DFT results

Crystal, Case, Theory, Remark, Isotropic hyperfine coupling constant of ¹⁷⁷Hf [MHz], ¹⁷⁷Hf dipolar HFC A_dip (A∥ = A_iso + 2A_dip) [MHz]
baddeleyite-type hafnium oxide, "Ti at an interstitial site (Ti(i)), charge +3, spin 1/2, about C1 symmetry, nucleus: Hf with 7 O at 2.02 to 2.28 Å, 3.44 Å from the atom with the most spin", PBEsol on HSE06 geometries, hardly checked against measurements for such a metal; the isotropic part lacks core polarization, 6.73, 0.37